DFT results

* bare monoclinic HfO2(001), surface Hf atom (bonded to 5 O, and to N of the adsorbate; 0.9 Å below the adsorbate-free surface's top heavy atom) beside intact adsorbed N2, coverage 0.95 per nm²: PBEsol ΔSCF on r2SCAN+rVV10 geometries (remark: its lab check passed, but had no case like this; the surface is metastable, as it has a lower form; less sure for a transition metal in a compound) core-level Hf 4f7/2 binding-energy shift (relative to the substrate's own line) 0.13 eV